* CoTi, (110) slab, about 8 Å thick, with Zr for the outermost Ti: DFT-PBEsol mean nearest-neighbor separation 2.466 Å, out-of-plane distance between the outermost atoms 6.772 Å, nearest-neighbor distance between a substituted site and the rest of the film 2.585 Å
* CaLaCd2, (110) slab, about 11 Å thick, with Sc for the outermost Ca: DFT-PBEsol mean nearest-neighbor separation 3.128 Å, out-of-plane distance between the outermost atoms 8.065 Å, nearest-neighbor distance between a substituted site and the rest of the film 2.970 Å